First-principles data

We ran transition-state theory on r²SCAN+rVV10 on the reaction Mo(cht)(CO)3 → C10H7MoO3* + H* (by C-H scission, on the surface's metal atoms; Mo(cht)(CO)3 = tricarbonyl(cycloheptatriene)molybdenum) at a full inhibitor layer of pyridine (bound by pyridine → C5H4N* + ½ H2; 4.5 per nm²), less one molecule per cell, on bare TiN(100) (1.78 nm² cell, gas at 10 Pa) (remark: not checked against measurements; a product has no bond to the surface, and might desorb; assumes that the H is carried off; its electronic state is in doubt; with estimated vibrations) and found that its log10 of net reaction events per site per second at 150 °C, disregarding competing reactions is -23.2, its log10 of net reaction events per site per second at 250 °C, disregarding competing reactions is -19.4 and its log10 of net reaction events per site per second at 350 °C, disregarding competing reactions is -16.8.

We ran transition-state theory on ωB97M-V//r²SCAN+rVV10 on the reaction O-H* + LaCp3 → O-La(C5H5)2* + CpH (LaCp3 = tris(cyclopentadienyl)lanthanum) at a full inhibitor layer of (dimethylamino)trimethylsilane (bound by SiMe3(NMe2) + H* → SiC3H9* + C2H7N; 2.5 per nm²), less one molecule per cell, on amorphous HfO2 with 6.7 OH per nm² (1.19 nm² cell, gas at 10 Pa) (remark: not checked against measurements; one patch of a glass that a learned potential made; with estimated vibrations) and found that its log10 of net reaction events per site per second at 150 °C, disregarding competing reactions is -1.7, its log10 of net reaction events per site per second at 250 °C, disregarding competing reactions is -0.2 and its log10 of net reaction events per site per second at 350 °C, disregarding competing reactions is -0.6.